Compound	Space group	Case	Functional	Remark	Result	measured
monoclinic ordered W0.75Mo0.25Te2	Pm	ε_biax = +3% in the (001) plane	PBE+D3(BJ)	-	electronic density of states near the Fermi level (within about 0.4 eV) 0.349 states/eV per atom; strain energy 21.30 meV atom⁻¹; average in-plane stress (tensile positive) 4.640 GPa	-
monoclinic ordered SnS0.75Se0.5Te0.75	Pm	-3.6% axial strain in the [010] direction	vdW-DF2	-	electronic density of states near the Fermi level (within about 0.4 eV) 0.339 states/eV per atom	-
cubic WO2	Pa-3	-	GGA-PBEsol	-	electronic density of states near the Fermi level (within about 0.4 eV) 0.981 states/eV per atom	-
Ta3AlC2 MAX phase	-	ε_biax = -2.4% in the (10-10) plane	r²SCAN	-	electronic density of states near the Fermi level (within about 0.4 eV) 0.176 states/eV per atom; strain energy 24.79 meV atom⁻¹; average in-plane stress (tensile positive) -12.82 GPa	-
trigonal TaMoN2	P3m1	-	GGA-PBEsol	-	electronic density of states near the Fermi level (within about 0.4 eV) 0.367 states/eV per atom; ω_max(Γ) of the simulation cell 611.3 cm^-1	-
monoclinic ZrNb7N8	P2/m	-	GGA-PBE	-	electronic density of states near the Fermi level (within about 0.4 eV) 0.412 states/eV per atom	-
monoclinic NbMoGe2Si2	Pm	-	SCAN	-	electronic density of states near the Fermi level (within about 0.4 eV) 0.316 states/eV per atom	-
monoclinic ordered ReS1.25Te0.75	Pm	-	LDA	-	electronic density of states near the Fermi level (within about 0.4 eV) 0.339 states/eV per atom	-
monoclinic ordered TaMoS2.5Te1.5	Cm	-	PBE+D3(BJ)	doubtful	electronic density of states near the Fermi level (within about 0.4 eV) 0.451 states/eV per atom	-
CuAl2-type CrSb2	I4/mcm	collinear AFM, moments changing sign from one (100) plane to the next	WC	-	electronic density of states near the Fermi level (within about 0.4 eV) 0.839 states/eV per atom; highest spin magnetic moment among all atomic sites 1.803 μ_B	CrSb2 (marcasite/loellingite type, Pnnm): ordered moment 1.94 μB (for Cr, 4 K, neutron diffraction)
trigonal Ga3AlN3As	P3m1	-	GGA-PBEsol	-	electronic density of states near the Fermi level (within about 0.4 eV) 0.139 states/eV per atom	-
hexagonal Zn3O2Se	P-6m2	under 5 GPa pressure	GGA-PBEsol	-	electronic density of states near the Fermi level (within about 0.4 eV) 0.126 states/eV per atom	-
monoclinic HfZr2N3	Cm	+2.4% axial strain along [001] at fixed cross-section	r²SCAN	-	electronic density of states near the Fermi level (within about 0.4 eV) 0.255 states/eV per atom; strain energy 8.774 meV atom⁻¹; axial stress under uniaxial loading (tensile positive) 9.546 GPa	-
hexagonal WMo2N3	P-6m2	ε_biax = +2% in the (11-20) plane	r²SCAN	-	electronic density of states near the Fermi level (within about 0.4 eV) 0.481 states/eV per atom; average in-plane stress (tensile positive) 14.41 GPa	-
Nb2Ti3W3N8	P3m1	+3% biaxial strain in the (0001) plane	r²SCAN	-	electronic density of states near the Fermi level (within about 0.4 eV) 0.340 states/eV per atom; strain energy 39.57 meV atom⁻¹; average in-plane stress (tensile positive) 19.90 GPa	-
rhombohedral IrCo	R-3m	+3.6% axial strain in the [11-20] direction	LDA	-	electronic density of states near the Fermi level (within about 0.4 eV) 1.317 states/eV per atom; highest spin magnetic moment among all atomic sites 1.348 μ_B; axial stress under uniaxial loading (tensile positive) 15.97 GPa	-
B31 NiSi	-	-	GGA-PBE	-	electronic density of states near the Fermi level (within about 0.4 eV) 0.291 states/eV per atom	-
trigonal Au5Pb2O6	P-31m	-	GGA-PBE	-	electronic density of states near the Fermi level (within about 0.4 eV) 0.298 states/eV per atom	-
rhombohedral MnPbO3	R3c	-	GGA-PBEsol	not the ground state	electronic density of states near the Fermi level (within about 0.4 eV) 0.286 states/eV per atom; DOS spin polarization near E_F 73.05 %; highest spin magnetic moment among all atomic sites 2.812 μ_B	-
rhombohedral FeCo3S8	R-3	-	WC	-	electronic density of states near the Fermi level (within about 0.4 eV) 0.537 states/eV per atom; DOS spin polarization near E_F 33.41 %; highest spin magnetic moment among all atomic sites 0.619 μ_B	-
Fe3CoPt4Ni4	Pmm2	+1% uniaxial strain along [100]	GGA-PBEsol	-	electronic density of states near the Fermi level (within about 0.4 eV) 0.904 states/eV per atom; DOS spin polarization near E_F -52.20 %; highest spin magnetic moment among all atomic sites 3.058 μ_B	-
Nb2CN	Imma	-	LDA	-	electronic density of states near the Fermi level (within about 0.4 eV) 0.434 states/eV per atom	-
monoclinic NbGaBi	Cc	-	LDA	-	electronic density of states near the Fermi level (within about 0.4 eV) 0.576 states/eV per atom	-
orthorhombic SrLaAuSi3	Amm2	-	GGA-PBE	doubtful	electronic density of states near the Fermi level (within about 0.4 eV) 0.426 states/eV per atom	-